{"formula": "Ti/C co-substituted B1-Al0.75Sc0.25N (Ti on 8.33% of cation sites, C on 8.33% of anion sites)", "case": "fully relaxed Al32Sc12Ti4C4N44 supercell, one special quasi-random structure", "xc": "LDA", "remark": "the same calculation in HSE06 missed its lab check", "calculated energy gap (counting any defect levels) [eV]": 0.53}
{"formula": "Lu-substituted polar orthorhombic ZrO2 with Lu on 6.25% of cation sites and 1.56% of the O sites vacant to compensate it", "case": "polar-phase (001) in-plane lattice, ε∥ = 0%, this phase in its lowest-energy epitaxial orientation, single quasirandom Zr30Lu2O63 supercell", "xc": "HSE06 on r2SCAN+rVV10 geometries", "remark": "not checked against measurements", "calculated energy gap (counting any defect levels) [eV]": 4.85}
{"formula": "monoclinic (P21/c) HfO2 with N on 3.12% of the anion sites and compensating vacancies on 1.56% of the O sites", "case": "clamped to the polar phase's (001) plane at 0% biaxial strain, in its own lowest orientation, Hf32O61N2 cell", "xc": "HSE06 on r2SCAN+rVV10 geometries", "remark": "not checked against measurements", "calculated energy gap (counting any defect levels) [eV]": 4.97}
{"formula": "Al-doped antipolar Pbca ZrO2 (Al on 12.5% of cation sites, compensating vacancies on 3.12% of O sites) with the dopants filling adjacent cation planes normal to the polar-phase b axis one after another", "case": "fully relaxed Zr28Al4O62 supercell", "xc": "r²SCAN", "remark": "not checked against measurements", "calculated energy gap (counting any defect levels) [eV]": 4.05}